{"compound": "MgMn₅As₄", "space_group": "P3̄m1, No. 164", "method": "r²SCAN", "atomic volume [A^3/atom]": 19.1}